Computed values

r²SCAN ΔSCF on r²SCAN+rVV10 geometries gives a Zn atom (in C2H5Zn; bonded to C, and to 3 O of the surface) of the adsorbed product of the step O-H* + ZnEt2 → O-ZnEt* + C2H6 on TiN(111) with a mixed O/OH termination (O:OH = 2:1) filling all sites of the next N layer (adsorption density 1.08 nm⁻²) (remark: not checked against measurements; an idealized termination; the product may have lower forms) a work-function-corrected Zn 2p3/2 core-level shift relative to Zn bonded to 2 C in gaseous ZnEt2 (adsorbate-free surface Φ added) of -2.53 eV, an initial-state part of the Zn 2p3/2 shift (relative to Zn bonded to 2 C in gaseous ZnEt2, after adding the adsorbate-free surface's work function) of -0.85 eV and a final-state (screening) part of the Zn 2p3/2 shift (relative to Zn bonded to 2 C in gaseous ZnEt2, after adding the adsorbate-free surface's work function) of -1.68 eV.
ωB97M-V//r²SCAN+rVV10 gives EtOH adsorbed on β-Si3N4(10-10) with 4.5 NH2 and 4.5 NH per nm² (molecular adsorption, coverage 0.76 nm⁻²) (remark: not checked against measurements) a binding energy to the surface (negative if bound) of -0.74 eV.
LAK ΔSCF on r²SCAN geometries gives a Ga atom (with a share of the trapped electrons; neighbours O at 1.94, 1.96 and 1.99 Å; nearest metal Zn at 2.49 Å; 2.6 Å from the defect) at interstitial H (charge -1; as a hydroxyl; nearest metals Ga at 2.4 Å, Ga at 2.5 Å, Ga at 2.5 Å, Ga at 2.6 Å and Zn at 2.6 Å) in amorphous oxide of Ga and Zn in the atomic ratio 5:1 (remark: not checked against measurements; a learned potential made the glass; metals trap two of the electrons; includes a lasting rearrangement of the glass; without the cell's charged background, about 0.2 eV higher per unit of positive charge) a Ga 2p XPS binding energy shift vs. the mean over Ga atoms in the defect-free film of -0.30 eV.
RPBE ΔSCF on r²SCAN+rVV10 geometries predicts that a Cl atom (bonded to Nb) of intact adsorbed NbCl5 on pristine RuAl(110) (adsorption density 1.00 nm⁻²) (remark: not checked against measurements; at best metastable, as a reacted form is lower; a charge-transfer final state, so the main line may lie higher) has a ΔEB(Cl 2p3/2) + Φ(adsorbate-free surface), relative to the average over 5 Cl bonded to Nb in gaseous NbCl5 of -3.78 eV.
r²SCAN predicts that diffusion of a vacant O site along the (100) twin boundary in ZrO2 of monoclinic structure (q = 0) (remark: this method missed its lab check; not relaxed in its magnetic state) has a diffusion barrier along [001] of 1.40 eV.
r²SCAN+rVV10 gives the reaction H2O(g) → O(surface) + H2(g) on bare Nb(110) following oxygen adsorption, 9.8 × 10¹⁴ cm⁻² O added (in-plane supercell area: 0.92 nm2) (remark: this method missed its lab check) a ΔEr averaged over coverage from 0 to this value of -2.50 eV.
r²SCAN+rVV10 gives an I atom (bonded to 3 Cu of the surface; one of 3 alike) of reacted GaI3 (split into GaI (on Cu) and 2 × I (on Cu)) on bare Cu(111) (coverage 1.14 per nm²) (remark: other products may be lower) a min. I-Cu bond length (to surface) of 2.65 Å, a maximum bond length r_max(I–Cu_surf) of 2.68 Å and a vertical distance above the highest heavy atom of the adsorbate-free surface of 2.3 Å.
r²SCAN ΔSCF on r²SCAN+rVV10 geometries gives a C atom (bonded to H and 2 C, and to 2 Mo of the surface) of intact adsorbed (benzene)(1,3-cyclohexadiene)ruthenium on p(2×1)-O/Mo(110) (0.5 ML, threefold hollow) (adsorption density 0.89 nm⁻²) (remark: not checked against measurements; partly dissociated, with a bond stretched by over 18%; at best metastable, as a reacted form is lower) a core-level C 1s binding-energy shift (relative to C bonded to H, 2 C and Ru in gaseous Ru(C6H6)(chd), a mean over 6 such atoms, after adding the adsorbate-free surface's work function) of -1.17 eV, an initial-state part of the C 1s shift (relative to C bonded to H, 2 C and Ru in gaseous Ru(C6H6)(chd), a mean over 6 such atoms, after adding the adsorbate-free surface's work function) of 1.15 eV and a final-state (screening) part of the C 1s shift (relative to C bonded to H, 2 C and Ru in gaseous Ru(C6H6)(chd), a mean over 6 such atoms, after adding the adsorbate-free surface's work function) of -2.32 eV.
DD-PBE0 on HSE06 geometries gives Ru on Al's site in wurtzite AlN (P63mc) (charge 0, spin 1/2, about C1 symmetry, nucleus: Al with 4 N at 1.84 to 1.89 Å, 3.21 Å from the atom with the most spin) (remark: the isotropic part lacks core polarization) an isotropic component of the aluminum-27 hyperfine interaction of 17.3 MHz and a b(²⁷Al) = (A∥ − A_iso)/2 of 1.50 MHz.
rev-vdW-DF2 with HSE06 band edges predicts that a carbon atom occupying a phosphorus lattice site (C_P) in InAlP2 (P-4m2) (μi = μi(pure element) for every species) (remark: not checked against measurements) has a formation energy ΔEf with the Fermi level at the center of the bandgap of 2.11 eV and a defect charge state q (EF at midgap) of -1 e.
r²SCAN+rVV10 predicts that the etch step (*Ge)3Ge(OCH3) + H2O(g) → (*Ge)2Ge(OCH3)(OH) + *GeH (H2O breaking the Ge-Ge back bond) on (111) surface of germanium with every outermost atom terminated by a single hydrogen atom (lateral cell size: 1.25 nm²) (remark: its k-points omit Γ, so the gap may be too wide) has a HOMO level of the slab before the etch step (E_vac = 0) of -4.68 eV and an E_LUMO (slab, before reaction, vs. vacuum) of -3.19 eV.
r²SCAN with HSE06 band edges gives tantalum in an interstitial position (Ta_i) in InAl3As4 (P-43m) (chemically ordered alloy) (remark: a lower state may be missing) a highest stable charge state of 2 e and a lower limit of the stable charge states of -1 e.
HSE06 ΔSCF predicts that an N atom (bonded to 4 Ga at 1.88 to 2.04 Å; 1.9 Å from the defect's centre; 1.5 Å into the GaN from the interface at the Ga face (0001) of GaN) at a Ga dangling bond (backed by three N) (charge +1; 1.2 Å into the GaN from the interface at the Ga face (0001) of GaN) in a stack of HfO2/GaN(0001) (remark: atoms' shifts narrowly missed their lab check; one small model of the interface) has a defect-induced shift in the N 1s binding energy of the same atom of 0.79 eV.
r²SCAN gives Nb on Si's site in CoSi2 (Fm-3m) (rich limits set by the pure elements or spontaneous vacancies, ignoring other compounds) (remark: not checked against measurements) a heat of solution of bulk niobium at the Co-rich limit of -0.04 eV and a heat of solution of bulk niobium at the Si-rich limit of 0.58 eV.
HSE06 predicts that near-interfacial V_O in an amorphous La2O3/HfO2 bilayer, both layers amorphous (2.2 Å from interface 2 in a-HfO2, coordinated by 4 Hf) (remark: one site in one model; a metastable level; the glass itself may hold the carrier; this method missed its lab check; includes rebonding) has an energy of the vertical 0 → -1 charge transition level measured from the valence band edge of amorphous La2O3 of 4.93 eV, a lattice relaxation energy following the vertical 0 → -1 transition of 0.85 eV, an energy of the vertical -1 → 0 charge transition level measured from the valence band edge of amorphous La2O3 of 2.94 eV, a lattice relaxation energy following the vertical -1 → 0 transition of 1.14 eV and a ΔQ between the relaxed geometries of charge states 0 and -1 of 5.5 amu^½ Å.
r²SCAN+rVV10 gives the reaction O-H* + Ti(OiPr)4 → O-Ti(OiPr)3* + iPrOH (first ligand exchange) on hydroxylated anatase TiO2(001), with 4.7 terminal OH per nm² (1.28 nm² cell) (remark: this method missed its lab check on barriers; a barrierless path may exist; a lower path may exist; the path ends above the lowest product, and the step's own rise may be far lower) a max(Ej − Ei) over all states i and later states j of the reaction path, including the desorbed state of 1.03 eV.